{"formula": "ZB GaAs", "case": "tin-vacancy pair (Sn_Ga–V_Ga), charge 0, spin 1, about Cs symmetry, nucleus: As with 4 Ga at 2.45 to 2.48 Å, 6.84 Å from the atom with the most spin, mean of 2 alike", "xc": "HSE06", "remark": "probably depends on the cell's size; the isotropic part lacks core polarization; in a test radical the isotropic part was over 25% off the all-electron value", "A_iso(⁷⁵As) [MHz]": 6.43, "⁷⁵As anisotropic HFCC (A∥ − A_iso)/2 [MHz]": 8.72}